{"compound": "In2GeS5", "space_group": "P-1", "method": "r2SCAN+rVV10", "formation energy [eV atom⁻¹]": -0.58}
{"compound": "AlCO4", "space_group": "P-1", "method": "r2SCAN+rVV10", "formation energy [eV atom⁻¹]": -2.02}
{"compound": "In2SiSe5", "space_group": "P-1", "method": "r2SCAN+rVV10", "formation energy [eV atom⁻¹]": -0.61}
{"compound": "Cs4SnGe6Si2", "space_group": "Cm", "method": "r2SCANh", "formation energy [eV atom⁻¹]": -0.17}